KB6 (potassium hexaboride) (Pm-3m) by r²SCAN -> Poisson's ratio from the Hill-averaged bulk and shear moduli 0.184, polycrystalline longitudinal sound velocity 11.20 km/s, speed of sound (shear waves, polycrystal) 6.971 km/s, Debye temperature from elastic constants 1039 K
In2Si2O7 (Fd-3m), -1% biaxial strain in the (001) plane by GGA-PBEsol -> calculated Eg^dir 2.497 eV
Cs2NaFeF6 (Fm-3m) by r²SCAN -> Poisson's ratio from the Hill-averaged bulk and shear moduli 0.284, polycrystalline longitudinal sound velocity 3.934 km/s, speed of sound (shear waves, polycrystal) 2.160 km/s, Debye temperature from elastic constants 281.3 K
AgInGa5 (P4/mmm), +2.4% biaxial (110) strain at constant perpendicular cell length by DFT-LDA -> density of states N(E) averaged over approximately EF ± 0.2 eV 0.390 states/eV per atom